At the r²SCAN level, Nb$_{19}$Ge$_5$ (niobium germanide) (space group P2/m) shows a B$_0$ of 180 GPa. At the PBEsol level, magnesium potassium phosphate (KMgPO$_4$) (space group P6$_3$) shows a G of 20 GPa and a Young's modulus of 51 GPa. At the r²SCAN level, indium(II) sulfide (InS) (space group Pnnm) shows a G of 19 GPa and a Young's modulus of 47 GPa. At the r²SCAN level, Ba$_3$C$_4$N$_2$ (space group P2$_1$/c) shows a cell volume per atom of 19.8 Å³ per atom. At the r²SCAN level, ScZr$_4$N$_4$ (scandium zirconium nitride) (space group I4/m) shows a mass density of 6.41 g/cm3, an E$_{hull}$ (compound itself excluded from the hull) of 44 meV per atom, a cohesion energy of 6.88 eV atom⁻¹ and a Fermi-level density of states of 0.37 per eV per atom. At the r²SCAN level, Sc2InSe4 (space group Cmcm) shows a heat of formation of -1.49 eV atom⁻¹. According to r2SCAN+rVV10, the (0001) BiAsTe$_3$ surface (space group R3m) has a surface energy σ of 0.17 J m⁻². At the r2SCAN+rVV10 level, CuBS$_2$ (space group R3c) shows a cell volume per atom of 17.3 Å³ per atom. At the r²SCAN level, lead pyrotantalate (Pb$_2$Ta$_2$O$_7$) (space group Cmc2$_1$) shows a cell volume per atom of 14.2 Å³ per atom. Measurements on MgMnF6 (R-3) find a density of 3.39 g/cm³ (LiSbF6 type, X-ray density). At the r2SCAN+U level, MgMnF$_6$ (magnesium manganese fluoride) (space group R$\bar{3}$) shows a mass density of 3.43 g/cm3 and an E$_{hull}$ (compound itself excluded from the hull) of -85 meV per atom. According to Boltzmann equation in PET-MAD, on a structure that the potential relaxed and DFT didn't, GeSi (space group P-3m1) (temperature: 300) has a MLIP-BTE ⟨κ$_{lat}$⟩ at 300 K of 38.61 W m-1 K-1, a lattice contribution to the thermal conductivity at 300 K, maximum over all directions (Boltzmann transport, machine-learnt potential) of 47.79 W m-1 K-1, a κ$_L$ along the lowest-κ direction at 300 K (MLIP, BTE) of 20.25 W m-1 K-1, a ratio of largest to smallest principal lattice thermal conductivity at 300 K from the phonon Boltzmann equation with a machine-learnt potential of 2.36, an orientation-averaged phonon thermal conductivity at 300 K excluding phonon-isotope scattering (BTE with MLIP force constants) of 42.49 W m-1 K-1 and a MLIP-predicted mean relative line width of the phonon modes at 300 K from the Peierls-Boltzmann equation of 0.36 %. According to G0W0 from r2SCAN, the Pt-Hg-Zn compound PtHgZn (space group I4mm) has a G0W0 electron lifetime at 2 eV of 13.1 fs, an electron λ$_{inel}$ (2 eV, G₀W₀) of 14.1 nm, an electron λ$_{inel}$ (5 eV, G₀W₀) of 3.5 nm, a quasihole lifetime at 2 eV from one-shot GW of 11.1 fs and a hole IMFP at 2 eV (G0W0) of 3.7 nm. According to G0W0 from r2SCAN, the Pt-Zn compound PtZn$_4$ (space group Cmcm) has a G0W0 electron lifetime at 2 eV of 17.6 fs, an electron λ$_{inel}$ (2 eV, G₀W₀) of 18.0 nm, an electron λ$_{inel}$ (5 eV, G₀W₀) of 4.0 nm, a quasihole lifetime at 2 eV from one-shot GW of 14.9 fs and a hole IMFP at 2 eV (G0W0) of 9.0 nm. At the r2SCAN+rVV10 level, GeSiTe3 (space group P-3) shows a heat of formation of -0.05 eV atom⁻¹. According to r2SCAN+rVV10, the Zn-In compound ZnIn (space group P6$_3$/mmc) has a magnetization M of 0.00 μ_B/atom. According to AMSET without the carriers' screening of phonons (r2SCAN's bands fitted to HSE06's, with spin-orbit coupling), ordered Mg$_{2.5}$Zn$_{0.5}$SbAs (space group P3m1) (temperature: 300, bands: hse06, carriers: electrons, doping: 19) has a thermoelectric power from AMSET for 10¹⁹ electrons/cm³ at 300 K of -248 uV/K, an n-type PF_max at 300 K calculated with AMSET of 16.2 μW/(cm K²), a (S²σ)_max along the best-performing axis (n-type, T = 300 K, AMSET) of 19.3 μW/(cm K²), a ratio of the maximum n-type power factor along the best axis to the worst-axis power factor at the same carrier concentration (AMSET, 300 K) of 2.0 and a maximum figure of merit zT under electron doping at 300 K using an assumed lattice thermal conductivity of 0.37.